## Y₄SnTe₄ [C2/m], biaxial ε∥ = +0.75%, (100) plane
DFT (PBEsol) results
calculated bandgap energy: 0.0 eV

## C₇H₁₂Cl₆N₆O₆ [C2], at p = 3 GPa
r²SCAN0 results
calculated bandgap energy: 6.2 eV

## AuRhO₂ [P6₃/mmc]
DFT (PBEsol) results
calculated bandgap energy: 0.3 eV

## Ga₄SnSe₈ [R3m]
hybrid DFT (HSE06) results
calculated bandgap energy: 0.4 eV

## post-aragonite strontium carbonate [Pmmn]
hybrid DFT (HSE06) results
calculated bandgap energy: 6.6 eV

## WMn₂B₄ [Immm], biaxial ε∥ = +4.5%, (010) plane
MS-PBEl results
calculated bandgap energy: 0.0 eV

## C₂I₄O₂Pt₂ [C2/c], biaxial ε∥ = -1.5%, (001) plane
BEEF-vdW results
calculated bandgap energy: 1.6 eV

## Co₃CuAl₆ [P3m1]
rMS-RPBEl results
calculated bandgap energy: 0.0 eV

## RuWO₄ [Cmmm]
DFT (r2SCAN) results
calculated bandgap energy: 0.0 eV

## In3Ga2PSb4 [Imm2]
DFT-LDA results
calculated bandgap energy: 0.0 eV

## Nb2Ti3S2Se8 [P3m1]
hybrid DFT (HSE06) results
calculated bandgap energy: 0.0 eV

## ZrPd [P4/nmm]
hybrid DFT (HSE06) results
calculated bandgap energy: 0.0 eV